DFT (r2SCAN) run on Ni2NbIn (Fm-3m), (111) surface, no spin finished: workfunction = 4.57 eV
DFT-PBEsol run on (10-1)-oriented NiRhSb6 surface (C2/m), ISPIN = 1 finished: workfunction = 4.61 eV
DFT (r2SCAN) run on Sc2Ta3Ge4 (P21/c), (100) surface finished: workfunction = 4.65 eV
DFT (r2SCAN) run on ScPd2Sn2 (Pmmn), (011) surface finished: workfunction = 3.48 eV
DFT (r2SCAN) run on (011)-oriented SrPd2Tl2 surface (Pnma) finished: workfunction = 3.05 eV
DFT (r2SCAN) run on (120)-oriented Zr5Se4 surface (I4/m) finished: workfunction = 3.33 eV
DFT (r2SCAN) run on (40-1)-oriented In3Se2S2 surface (C2/m) finished: workfunction = 4.33 eV
DFT (r2SCAN) run on (100)-oriented SrNi5P2 surface (Immm) finished: workfunction = 3.73 eV